First-principles data

The complex formed by C substituting for O and Y substituting for Al in alpha-Al2O3 (charge -1, spin 1/2, about C1 symmetry, nucleus: Al with 5 O at 1.88 to 2.09 Å and 1 C at 1.96 Å, 1.96 Å from the atom with the most spin) was studied in PBEsol on HSE06 geometries (remark: the isotropic part lacks core polarization), where its isotropic ²⁷Al hyperfine coupling a equals -18.9 MHz and its axial ²⁷Al hyperfine coupling b (A∥ = a + 2b) equals 2.16 MHz.